[r2SCAN on r2SCAN+rVV10 geometries] unsupported (011) nanosheet comprising 8 cationic layers of orthorhombic Pca21-Hf0.5Zr0.5O2, polar c axis, alternating Hf/Zr planes, 3 × (O → NH) per 37 Å² surface cell on each side (remark: not checked against measurements): relative energy of the parent bulk polymorph, referenced to bulk monoclinic P21/c = 54.6 meV per cation